DFT results

Q: What does r2SCAN give for In substituting for Al in Sc2GaAlN4 [P2/m] (1 in 4)?
A: The ΔE_sub is 3.35 eV.

Q: What does LDA give for Au substituting for Ni (6-fold site) in HfNiAl [P-62m] (1 in 9) (remark: doubtful: it includes the strain energy of another functional's geometry)?
A: The ΔE_sub is 0.68 eV.

Q: What does SevenNet-l3i5 (machine-learned potential) give for Ba substituting for Mg (12-fold site) in Mg2Si [Pnma] (1 in 16)?
A: The ΔE_sub is 0.04 eV.

Task: estimate the r²SCAN+rVV10 result for Al-site Pb in ZnGa8Al2 [Cmmm, #65] (substituted fraction x = 1/6) (remark: doubtful: it includes the strain energy of another functional's geometry).
Answer: ΔE_sub -0.28 eV

Task: estimate the HSE06 result for Pb substituting for Ti in SrTiF5 [C2/c] (1 in 4) (remark: doubtful: it includes the strain energy of another functional's geometry).
Answer: ΔE_sub 5.04 eV

Task: estimate the r²SCAN+rVV10+SOC result for Sr-site Ti in SrSnO3 [Imma, #74] (substituted fraction x = 1/8).
Answer: ΔE_sub 3.37 eV

Q: What does r2SCAN give for Sn-site Pb (next to 2 Si and 2 Sn) in Sn4Ge3Si5 [Pm, #6] (substituted fraction x = 1/8)?
A: The ΔE_sub is 0.55 eV.

Task: estimate the optB88-vdW result for Zn-site Sn in Mg4NiZn [Fmmm, #69] (substituted fraction x = 1/4) (remark: doubtful: it includes the strain energy of another functional's geometry).
Answer: ΔE_sub -0.02 eV

Task: estimate the MACE-MPA-0 (machine-learned potential) result for Ti-site Sc in TiMoGe4 [C2/m, #12] (substituted fraction x = 1/6).
Answer: ΔE_sub -0.12 eV

Task: estimate the SevenNet-l3i5 (machine-learned potential) result for Co-site Ag (next to 8 Fe and 4 Pt) in Fe6Co3Pt4Ni3 [Cmmm, #65] (substituted fraction x = 1/6).
Answer: ΔE_sub 0.35 eV

Q: What does PBEsol give for Ni-site Fe (11-fold site) in Ni2Sn [P63/mmc, #194] (substituted fraction x = 1/24)?
A: The ΔE_sub is 0.94 eV.

Task: estimate the LDA result for Mn-site Ga in YCuMnTe3 [Cmcm, #63] (substituted fraction x = 1/6) (remark: doubtful: it includes the strain energy of another functional's geometry).
Answer: ΔE_sub -0.65 eV

Task: estimate the HSE06 result for Ti-site Rh in Sn2TiO4 [P42/mbc, #135] (substituted fraction x = 1/4) (remark: doubtful: it includes the strain energy of another functional's geometry).
Answer: ΔE_sub 7.01 eV

Task: estimate the BEEF-vdW result for P-site S (site 3 of 3) in In7P6As [Imm2, #44] (substituted fraction x = 1/12) (remark: doubtful).
Answer: ΔE_sub -0.13 eV

Task: estimate the PBEsol result for Zn-site Mg in FeZn2Al6 [P31m, #157] (substituted fraction x = 1/12).
Answer: ΔE_sub 0.81 eV

Task: estimate the r2SCAN result for In-site Fe in Pd3In [Pm-3m, #221] (substituted fraction x = 1/8).
Answer: ΔE_sub 1.35 eV